Ag1 F6 Pb1 Y1 in P-31c, trigonal
functional: r2SCAN
nearest neighbours (Y–F): 2.18 Å
nearest neighbours (Ag–F): 2.46 Å
nearest neighbours (Pb–F): 2.47 Å

S3 Sm1 Tb1 in Pnma, orthorhombic
functional: r2SCAN
nearest neighbours (Tb–S): 2.74 Å
nearest neighbours (Sm–S): 2.79 Å

Ca2 N4 Ta1 Zr1 in P2/m, monoclinic
functional: r2SCAN
nearest neighbours (Ta–N): 2.16 Å
nearest neighbours (Zr–N): 2.24 Å
nearest neighbours (Ca–N): 2.42 Å

Li3TiV4O8 in C2/m
functional: r2SCAN+U
nearest neighbours (Ti–O): 1.99 Å
nearest neighbours (V–O): 2.06 Å
nearest neighbours (Li–O): 2.12 Å

SrCa2WO6 in R3
functional: r2SCAN
nearest neighbours (W–O): 1.90 Å
nearest neighbours (Ca–O): 2.25 Å
nearest neighbours (Sr–O): 2.37 Å

Ho5Au2Sb in I4/mcm
functional: r2SCAN
nearest neighbours (Ho–Au): 2.97 Å
nearest neighbours (Ho–Sb): 3.22 Å

Ca3 Co2 Cu2 P4 in P-3m1, trigonal
functional: r2SCAN
nearest neighbours (Co–P): 2.17 Å
nearest neighbours (Cu–P): 2.24 Å
nearest neighbours (Ca–P): 2.91 Å

Rb2Ce2ScS6 in C2/m
functional: r2SCAN+rVV10
nearest neighbours (Sc–S): 2.61 Å
nearest neighbours (Ce–S): 2.77 Å
nearest neighbours (Rb–S): 3.31 Å

AuBS2 in C2/c
functional: r2SCAN+rVV10
nearest neighbours (B–S): 1.92 Å
nearest neighbours (Au–S): 2.32 Å

Ag1 K1 Te3 U1 in Cmcm, orthorhombic
functional: r2SCAN+rVV10
nearest neighbours (Ag–Te): 2.76 Å
nearest neighbours (U–Te): 3.09 Å
nearest neighbours (K–Te): 3.53 Å

Ga1 S1 Y2 in R-3m, rhombohedral
functional: r2SCAN
nearest neighbours (Y–S): 2.80 Å
nearest neighbours (Y–Ga): 2.94 Å

Ag4 Au1 Li4 in I4/mmm, tetragonal
functional: r2SCAN
nearest neighbours (Li–Li): 2.75 Å
nearest neighbours (Li–Au): 2.79 Å
nearest neighbours (Ag–Au): 2.80 Å